Within DFT-PBEsol, neutral Vac_N (site 6 of 8) in Ga3In3N8Sc2 (Cm, No. 8) (32-atom cell, from the pure elements) is found to have a defect formation energy of 2.12 eV. Neutral Vac_Ga (site 4 of 4) in Ga2In2Se3Te (Pm, No. 6) (32-atom cell, from the pure elements) was studied in rVV10, where its defect formation energy equals 1.67 eV. Within DFT-HSE06, neutral Si_Nb in NbNiSi2 (P4/nmm, No. 129) (32-atom cell, from the pure elements) (remark: doubtful: it includes the strain energy of another functional's geometry) is found to have a defect formation energy of 4.90 eV. Within vdW-DF2, neutral Ge_i in C7GeSi6Sn2 (R3m, No. 160) (48-atom cell, from the pure elements) (remark: doubtful: it includes the strain energy of another functional's geometry) is found to have a defect formation energy of 4.07 eV. Neutral Ni_i in BiIn2Ni2 (P3m1, No. 156) (30-atom cell, from the pure elements) was studied in MS-PBEl (remark: doubtful: it includes the strain energy of another functional's geometry), where its defect formation energy equals 0.74 eV. Within DFT-r2SCAN, neutral Vac_Ti in Mo7Ti (R-3m, No. 166) (32-atom cell, Ti-rich) is found to have a defect formation energy of 4.12 eV. Neutral Vac_S (site 2 of 4) in Pb6S4SeTe (Cm, No. 8) (36-atom cell, from the pure elements) was studied in DFT (LDA) (remark: doubtful: it includes the strain energy of another functional's geometry), where its defect formation energy equals 2.30 eV. Neutral O_i in Bi2MnO6Zn (R3, No. 146) (30-atom cell, from the pure elements) was studied in GAM (remark: doubtful: it includes the strain energy of another functional's geometry), where its defect formation energy equals 1.75 eV.